First-principles data

We ran PBE+D3(BJ) on ordered Mg0.5Cd0.5Cl2 (P2/c) and found that its E_f is -1.61 eV/atom. We ran DFT (PBEsol) on HfZr2Si3N8 (Pm) and found that its E_f is -1.12 eV/atom. When ordered CdS0.5Se0.5 (P4/nmm) is calculated with DFT-LDA (remark: doubtful: it includes the strain energy of another functional's geometry), the E_f is -0.51 eV/atom. When ordered Cd0.5Zn0.5Te (P3m1) is calculated with DFT-LDA, the E_f is -0.37 eV/atom.